DFT results

compound	system	method	remark	result
bilayer of GaSe-type GaInSe2 (Se-In-Ga-Se from the bottom) on GaSe-type GaInSe2 (Se-Ga-In-Se from the bottom) sliding from AbbA BaaB to AbbA CbbC stacking	stacking listed bottom to top, anions in uppercase	r2SCAN+rVV10	not checked against measurements; rough, as the fitted sliding curve is poor	sliding barrier (out of AbbA BaaB stacking) 16.35 meV per unit cell; sliding barrier per area (out of AbbA BaaB stacking) 1.259 meV/Å²; sliding barrier (out of AbbA CbbC stacking) 12.32 meV per unit cell
a parallel bilayer of MoS2 sliding from AbA BcB to AbA CaC stacking	under a vertical pressure of 2 GPa, sites lettered from the bottom, anions in capitals	rev-vdW-DF2	not checked against measurements; this method probably binds layers somewhat too strongly	sliding barrier 28.26 meV per unit cell; sliding barrier per area 3.262 meV/Å²
a parallel bilayer of CdI2-type ZnBr2 on ZrSe2 sliding from AbC AbC to AbC BcA stacking	sites lettered from the bottom, anions in capitals, strained to a common lattice	r2SCAN+rVV10	not checked against measurements; rough, as the fitted sliding curve is poor	sliding barrier (out of AbC AbC stacking) 17.71 meV per unit cell; sliding barrier per area (out of AbC AbC stacking) 1.443 meV/Å²; sliding barrier (out of AbC BcA stacking) 7.90 meV per unit cell